low-density amorphous InGaZnO4 (5.53 g/cm³), In atom (bonded to 6 O at 2.10 to 2.38 Å), defect-free, melt-quenched sample 1 by LAK on r2SCAN geometries (remark: such values missed their lab check, which had only other elements; a learned potential made the glass) => ¹¹⁵In nuclear quadrupole coupling constant (C_Q) -160 MHz